| Crystal | System | Functional | Remark | Result |
|---|---|---|---|---|
| single Ag dopant replacing a host atom 2.2 Å under the W(110) surface | - | BEEF-vdW on rescaled rev-vdW-DF2 geometries | the same calculation in rev-vdW-DF2 missed its lab check on pure metals | substitution energy of Ag for W relative to bulk Ag and bulk W 2.59 eV; ΔE_seg (this site minus the equivalent site at 4.4 Å depth) -0.01 eV |
| substitutional Ta at the Zr site 4.6 Å below the Si-terminated ZrSi2(021) surface | axes c < a < b | RPBE on rescaled rev-vdW-DF2 geometries | the same calculation in rev-vdW-DF2 missed its lab check on pure metals | substitution energy of Ta for Zr relative to bulk Ta and bulk Zr 1.01 eV |
| one carbon atom incorporated on the rhodium sublattice of RhAl at 2.3 Å below the Al/Rh-terminated (110) face | off-site relaxation of C | rev-vdW-DF2 | this method missed its lab check on pure metals; metastable, as the impurity lies over 1 eV lower away from the site | substitution energy of C for Rh (C referenced to gas-phase CH4 minus 2 H2, Rh to solid Rh) 6.15 eV; ΔE_seg (this site minus the equivalent site at 4.3 Å depth) -0.36 eV |
| Al-terminated (001) surface of θ-CuAl2 with one first-layer Al atom replaced by As | - | RPBE on rescaled rev-vdW-DF2 geometries | the same calculation in rev-vdW-DF2 missed its lab check on pure metals | substitution energy of As for Al (As referenced to gas-phase AsH3 minus 3/2 H2, Al to solid Al) -0.64 eV; ΔE_seg (this site minus the equivalent site at 4.7 Å depth) -0.86 eV |
| substitutional W at the Al site 4.4 Å below the Al/Ir-terminated IrAl(110) surface | - | rev-vdW-DF2 | this method missed its lab check on pure metals | substitution energy of W for Al relative to bulk W and bulk Al 3.27 eV |
| substitutional Cu at the Mo site 3.1 Å below the Si-terminated (112) surface of tetragonal MoSi2 | - | rev-vdW-DF2 | this method missed its lab check on pure metals | substitution energy of Cu for Mo relative to bulk Cu and bulk Mo 2.37 eV; ΔE_seg (this site minus the equivalent site at 5.0 Å depth) -0.48 eV |
| Mo-for-Ti substitution in amorphous TiB2 | avg. over sites | DFT-r2SCAN | not checked against measurements; a learned potential made the glass | E_sub with μ_Mo and μ_Ti set to the bulk elements 1.08 eV |
| single P dopant replacing a host atom 2.1 Å under the Cu(111) surface | - | r²SCAN+rVV10 on rescaled rev-vdW-DF2 geometries | the same calculation in rev-vdW-DF2 missed its lab check on pure metals | substitution energy of P for Cu (P referenced to gas-phase PH3 minus 3/2 H2, Cu to solid Cu) -0.04 eV; ΔE_seg (this site minus the equivalent site at 4.1 Å depth) 0.01 eV |
| substitutional Cl at the Mo site 1.5 Å below the Si-terminated Mo3Si(110) surface | off-site relaxation of Cl | r²SCAN+rVV10 on rescaled rev-vdW-DF2 geometries | the same calculation in rev-vdW-DF2 missed its lab check on pure metals; metastable, as the impurity lies lower away from the site | E_f(Cl_Mo) vs. HCl(g) − 0.5 H2(g) and solid Mo 2.36 eV; ΔE_seg (this site minus the equivalent site at 4.1 Å depth) -2.27 eV |
| substitutional As atom in the top layer of Mo(111) | - | BEEF-vdW on rescaled rev-vdW-DF2 geometries | the same calculation in rev-vdW-DF2 missed its lab check on pure metals | substitution energy of As for Mo (As referenced to gas-phase AsH3 minus 3/2 H2, Mo to solid Mo) -2.86 eV; ΔE_seg (this site minus the equivalent site at 5.2 Å depth) -2.87 eV |
| Ni-substituted TaSi2(10-12) (Si-terminated, one Si → Ni, site depth 4.2 Å) | - | BEEF-vdW on rescaled rev-vdW-DF2 geometries | the same calculation in rev-vdW-DF2 missed its lab check on pure metals | energy of substituting an atom from ferromagnetic solid nickel for silicon, with the removed atom going to solid silicon 1.02 eV |
| single In dopant replacing a host atom 2.2 Å under the Ta(110) surface | - | RPBE on rescaled rev-vdW-DF2 geometries | the same calculation in rev-vdW-DF2 missed its lab check on pure metals | substitution energy of In for Ta (In referenced to gas-phase InH3 minus 3/2 H2, Ta to solid Ta) -0.85 eV; ΔE_seg (this site minus the equivalent site at 4.6 Å depth) 0.54 eV |